We ran MACE-MPA-0 (machine-learned potential) on Fe4RuTi5 [P4/mmm] (remark: without LO-TO splitting) and found that its maximum zone-center phonon frequency (no LO-TO splitting) is 343 cm-1.
We ran BLYP on ordered Cs0.5Rb0.5NaSe0.25S0.75 [I4mm] and found that its computed energy gap is 2.37 eV.
When a (110) slab of AlCuPt (ca. 8 Å thick, outermost copper exchanged for cobalt) is calculated with HSE06 (remark: doubtful), the work function φ is 4.37 eV.
When Sn2AgMgSr (100) [I-4m2] (d_slab = 13.8 Å) is calculated with BEEF-vdW (remark: doubtful: it includes the strain energy of another functional's geometry), the surface energy σ is 0.73 J/m^2.
We ran WC on Co2YLa (010) [Amm2] (d_slab = 4.0 Å) and found that its net spin moment is 0.32 Bohr magnetons per atom.
We ran HSE06 on PbBrI (001) [Pnma] (d_slab = 10.6 Å) and found that its computed smallest direct gap is 3.220 eV.
We ran WC on PdCoV2 [P4/mmm] and found that its density of states N(E) averaged over approximately E_F ± 0.2 eV is 1.148 states/eV per atom and its average electron speed at the Fermi level is 3.099 10⁵ m/s.
When Al2CrNb3C2 [P3m1] is calculated with rMS-RPBEl, the density of states N(E) averaged over approximately E_F ± 0.4 eV is 0.448 states/eV per atom.
We ran r²SCAN on C15 Pt2Yb (remark: doubtful) and found that its density of states N(E) averaged over approximately E_F ± 0.4 eV is 4.349 states/eV per atom.
We ran r²SCAN on V_P⁰ (next to 3 B and 1 Ga) in Ga2BP3 [P3m1] (24-atom host supercell) and found that its M_tot per cell is 1 Bohr magnetons and its maximum spin magnetic moment on a single atom is 0.222 Bohr magnetons.
We ran PET-OMat-S (machine-learned potential) on ordered Mg0.2Zn0.5Hg0.3S0.6Se0.4 [C2] and found that its speed of sound (shear waves, polycrystal) is 2.057 km s⁻¹ and its Debye temperature from elastic constants is 237.9 K.
We ran HSE06 on Al5Pt4Rh (110) [P4/m] (d_slab = 14.3 Å) and found that its computed energy gap is 0.00 eV.
We ran PBEsol on MgAg2SiTe2S2 [C2] and found that its speed of sound (shear waves, polycrystal) is 1.743 km s⁻¹ and its Debye temperature from elastic constants is 199.4 K.
When Sn6AuPdSb2 [C2] is calculated with PBEsol, the ΔH_f is -0.18 eV per atom.
We ran HSE06 on a (010) film of BaIr2Sn2 (about 12 Å thick (on the ordered crystal's own axes)) and found that its computed energy gap is 0.00 eV.
When the (001) surface of SrHN [Cmcm] (8.1 Å film) is calculated with HISS, the E_vac − E_CBM is 1.03 eV.